Calculated properties

| crystal | symmetry | system | functional | remark | result |
|---|---|---|---|---|---|
| gas-phase reaction Cu(tfac)2 → Cu(tfac) + tfac | - | tfac: trifluoroacetylacetonato | ωB97M(2)//PBE0-D3(BJ) | not checked against measurements | bond dissociation enthalpy (BDE) at 298 K 279.9 kJ/mol |
| oxygen replacing one silicon atom in the topmost atomic plane of the nickel/silicon-terminated (111) surface of NiSi | - | axes b < a < c, O relaxes off the site | rev-vdW-DF2 | this method missed its lab check on pure metals; reference state: a whole plane shifted sideways, so it may depend on the slab's size | energy change on moving the impurity to this site from an equivalent site 4.9 Å below the surface -2.56 eV |
| the reaction cyclo[C(CH2CH2)CH(O)CHCHCHCH]* → cyclo[C(CHCH2)CH(O)CHCHCHCH]* + H* on Ru(10-15) | - | - | harmonic transition-state theory on rev-vdW-DF2 | this method missed its lab check on barriers | log10 k<sub>fwd</sub> (s⁻¹) at 200 °C 11.1; log10 k<sub>fwd</sub> (s⁻¹) at 300 °C 11.4; log10 k<sub>fwd</sub> (s⁻¹) at 400 °C 11.7; common logarithm of the rate constant of the back reaction in s⁻¹ per site, at 300 °C and unit coverages 4.7 |
| Mo(110) with an adatom | - | reaction Mo(CO)5* + CO(g) → Mo(CO)6* at the added Mo atom (originally bonded to 4 Mo), 1.75 nm² cell | r2SCAN+rVV10 | not checked against measurements; a ligand lies nearer to the terrace than to the adatom; a state may be metastable | reaction energy of the ligand uptake step -0.05 eV |
| (2×1)-reconstructed Si(100) carrying one H on every dimer atom | - | etch step (*Si)2(*SiH)SiF + H2O(g) → (*Si)(*SiH)SiF(OH) + *SiH (H2O breaking the Si-Si back bond), 1.18 nm² cell | RPBE//r2SCAN+rVV10 | not checked against measurements | energy of adsorption before the reaction step (negative if bound) 0.06 eV; energy of reaction, separated reactants to product 0.13 eV |
| bcc Mo(110) / Lu-terminated C15 Al2Lu(111) junction | - | listed from the bottom up, matched at 14:4 surface cells, strained by up to 2.9%, close-packed rows parallel | DFT (PBEsol) | the same calculation in r2SCAN missed its lab check; an idealized interface | work of adhesion between lower Mo and upper Al<sub>2</sub>Lu 3.14 J m-2 |
| methylated amorphous SiO2 (a model of SiOCH), with 2.8 Si-CH3 and 1.4 OH per nm² | - | butyl(dimethylamino)dimethylsilane adsorbed, 1.45 nm² cell | transition-state theory on rev-vdW-DF2//r2SCAN+rVV10 | not checked against measurements; one patch of a glass that a learned potential made; the slab may have a lower form | Arrhenius E<sub>a</sub> for molecular desorption at 250 °C 0.92 eV; log10 of the rate constant for non-dissociative desorption in s⁻¹ at 150 °C 8.1; log10 of the rate constant for non-dissociative desorption in s⁻¹ at 250 °C 10.3; log10 of the rate constant for non-dissociative desorption in s⁻¹ at 350 °C 11.7; log10 of the rate constant for non-dissociative desorption in s⁻¹ at 450 °C 12.7 |
| a-HfO<sub>2</sub> with 6.7 F/nm² | - | reaction Hf* + 4 F* + HCl(g) → Hf vacancy + HfF3Cl(g) + HF(g) at a top Hf atom (originally bonded to 5 F and 1 O), 1.19 nm² cell | HSE06-D3(BJ)//r2SCAN+rVV10 | r2SCAN+rVV10 missed its lab check on which materials etch; one patch of a glass that a learned potential made; the surface is metastable, as it has a lower form | net reaction energy per atom removed 4.10 eV |
| Co | P6<sub>3</sub>/mmc, no. 194 | free-standing (0001) nanofilm (thickness 1.19 nm), 6 atomic layers | r2SCAN on rescaled PBEsol geometries | this method missed its lab check on elements' work functions | Φ 4.96 eV |
| amorphous oxide of In and Ga in the atomic ratio 1:5 | - | Ga atom (neighbours O at 1.81, 1.86, 1.87 and 1.89 Å; nearest metal Ga at 2.89 Å; 4.01 Å from the defect) at an O vacancy (charge +1; the missing O was bonded to 3 Ga; nearest metals Ga at 1.2 Å, Ga at 1.8 Å, Ga at 3.3 Å, Ga at 3.6 Å and Ga at 3.6 Å) | HSE06 on r2SCAN geometries | not checked against measurements; a learned potential made the glass; this method's Ga and In couplings were 30 to 70% too small in two measured radicals; the isotropic part lacks core polarization; this form is never the stable one in HSE06 | isotropic component of the ⁶⁹Ga hyperfine coupling tensor 376 MHz; ⁶⁹Ga principal hyperfine coupling (smallest in magnitude) 364 MHz; ⁶⁹Ga hyperfine principal value (intermediate in magnitude) 364 MHz; ⁶⁹Ga HFC tensor principal value of greatest magnitude 400 MHz |
| the reaction cyclo[CH(SiI3)CHCHCHCH]* → cyclo[CH(SiI2)CHCHCHCH]* + I* on Si-terminated TaSi2(10-12) | - | - | rev-vdW-DF2 | this method missed its lab check | activation energy (E<sub>a</sub>) relative to the adsorbed reactant state 0.84 eV; transition-state energy relative to the gas-phase reactant -0.63 eV |
| L12 VIr<sub>3</sub> | - | r2SCAN structure | r2SCAN + SOC | - | ⟨v<sub>F</sub>⟩ 6.33 ×10⁵ m/s |
| Ge | - | single vacancy paired with O in an interstitial position, at the measured lattice, charge -1, spin 1/2, about Cs symmetry, nucleus: Ge with 4 Ge at 2.46 to 2.55 Å, 5.55 Å from the atom with the most spin | PBEsol on HSE06 geometries | probably depends on the cell's size; sensitive to the k-mesh; the isotropic part lacks core polarization | isotropic hyperfine coupling A<sub>iso</sub> of the ⁷³Ge nucleus -26.9 MHz; ⁷³Ge axial hyperfine parameter b (defined by A∥ = a + 2b) -1.79 MHz |
| Si<sub>4</sub>O<sub>5</sub>N<sub>2</sub> glass | - | one Xe atom, at one cell's lowest site, centred 3.16 Å from the nearest atom of the undisturbed glass, closest contact Xe to O 3.22 Å | r2SCAN+rVV10 | not checked against measurements; a learned potential made the glass | E<sub>sol</sub> (vs. free gas, < 0 if bound) -0.20 eV; ZPE correction to the solution energy 0.01 eV |
| amorphous Si3N4 with 4.3 NH2 and 4.3 NH per nm², carrying the product of Ru(chd)(CO)3 → Ru(chd)(CO)2* + CO | - | H2 adsorbed, 1.16 nm² cell | optB88-vdW//r2SCAN+rVV10 | not checked against measurements; one patch of a glass that a learned potential made; the slab has a lower form | molecular adsorption energy, E(surface + molecule) − E(surface) − E(molecule) -0.22 eV |
| SiH<sub>3</sub>SiH<sub>2</sub> adsorbed on the W(110) surface | - | - | rev-vdW-DF2 | an adsorbate has partly split | Bader charge on the adsorbate (net) -0.89 e; ΔΦ upon adsorption (1 adsorbate per 1.14 nm²) -0.31 eV; highest-frequency harmonic mode of the adsorbate 2150 cm⁻¹ |